DFT results

LDA gives TiSi3C4 (P-4m2) (-1% biaxial strain in the (001) plane) a hole eff. mass (directional harmonic avg.) of 0.647 m_e.

PBE gives Y2O3 (P-3m1) (on the lattice of La2O3) (remark: doubtful) a hole eff. mass (directional harmonic avg.) of 1.114 m_e.

r²SCAN gives zinc-blende CdS (F-43m) (at 8 GPa) a hole eff. mass (directional harmonic avg.) of 0.348 m_e. In the lab, CdS (P63mc) at ambient pressure shows a hole mass of 0.8 m_e (density-of-states).

WC predicts that cesium silver antimony chloride double perovskite (biaxially strained by +2.4% in the (111) plane) has a hole eff. mass (directional harmonic avg.) of 0.360 m_e, an E(ε) − E(0) of 3.949 meV/atom and an average in-plane stress (tensile positive) of 0.875 GPa.

PBE predicts that ScYGaN3 (P3m1, No. 156) (constrained to the ScInGaN3 lattice) has a hole eff. mass (directional harmonic avg.) of 0.613 m_e.

MS2 predicts that AlBAs2 (P-4m2, No. 115) has a hole eff. mass (directional harmonic avg.) of 0.265 m_e.

LDA predicts that ordered Mg0.5Zn0.5Se (P3m1, No. 156) has a hole eff. mass (directional harmonic avg.) of 0.328 m_e, a G_VRH of 20.45 GPa, a VRH-averaged elastic modulus E of 55.08 GPa, a C11 of 89.26 GPa and a C12 of 47.38 GPa.

MS2 predicts that AlGa3N4 (P-43m) has a hole eff. mass (directional harmonic avg.) of 0.443 m_e.